First-principles data

DFT (r2SCAN) predicts that the 119Sn Mössbauer parameters of SrMg4Sn3 (space group P4/mmm) has a site-averaged isomer shift δIS (CaSnO3 or SnO2 reference) of 1.79 mm/s.
DFT (r2SCAN) gives the 119Sn Mössbauer parameters of MoPd12Sn3 (space group P4/mmm) a site-averaged isomer shift δIS (CaSnO3 or SnO2 reference) of 1.67 mm/s.
DFT (r2SCAN) gives the 119Sn Mössbauer parameters of La2Ni3CuSn4 (space group P-4m2) a site-averaged isomer shift δIS (CaSnO3 or SnO2 reference) of 1.71 mm/s.
r²SCAN+rVV10 gives the 119Sn Mössbauer parameters of C12H21ClO3Sn2 (space group P-1) a site-averaged isomer shift δIS (CaSnO3 or SnO2 reference) of 1.29 mm/s.
DFT (r2SCAN) gives the 119Sn Mössbauer parameters of RhPtSn2 (space group Pmc21) a site-averaged isomer shift δIS (CaSnO3 or SnO2 reference) of 1.72 mm/s.
DFT (r2SCAN) predicts that the 119Sn Mössbauer parameters of Nb10Ga3Sn3 (space group Fmm2) has a site-averaged isomer shift δIS (CaSnO3 or SnO2 reference) of 1.56 mm/s.
DFT (r2SCAN) predicts that the 119Sn Mössbauer parameters of CaCuSn2 (space group Cmcm) has a site-averaged isomer shift δIS (CaSnO3 or SnO2 reference) of 1.93 mm/s.
DFT (r2SCAN) gives the 119Sn Mössbauer parameters of Ca3Ni6Sn5 (space group Immm) a site-averaged isomer shift δIS (CaSnO3 or SnO2 reference) of 1.82 mm/s.
DFT (r2SCAN) predicts that the 119Sn Mössbauer parameters of Ca2Sc3Sn4 (space group P21/c) has a site-averaged isomer shift δIS (CaSnO3 or SnO2 reference) of 1.86 mm/s.
DFT (r2SCAN) predicts that the 119Sn Mössbauer spectrum of SrPd2Sn3 (space group C2/m) has a site-averaged isomer shift δIS (CaSnO3 or SnO2 reference) of 2.03 mm/s.
DFT (r2SCAN) predicts that the 119Sn Mössbauer parameters of MgCo2Sn2 (space group Pmmn) has a site-averaged isomer shift δIS (CaSnO3 or SnO2 reference) of 1.65 mm/s.
DFT (r2SCAN) gives the 119Sn Mössbauer parameters of La3CoSn2 (space group Pnma) a site-averaged isomer shift δIS (CaSnO3 or SnO2 reference) of 1.84 mm/s.